Q: What does DFT (PBEsol) give for Al_i diffusion along the Σ3 (112)[11̄0] symmetric tilt boundary in RuAl (CsCl type) (remark: not checked against measurements; the defect's lowest form includes an antisite, and might come apart)?
A: The defect formation energy at the boundary minus that of the same defect in bulk RuAl is -1.31 eV.

Task: estimate the RPBE result for diffusion of the Al vacancy along the coincidence interface of RuAl(110) with Ta-terminated WC-type TaN(0001) (6:10 coincidence cell, rotation angle 24.7°, TaN strained by 1.6% and -0.5%) (remark: the same calculation in r2SCAN missed its lab check; an idealized interface; not relaxed in its magnetic state).
Answer: defect formation energy at the boundary minus that of the same defect in bulk RuAl -1.07 eV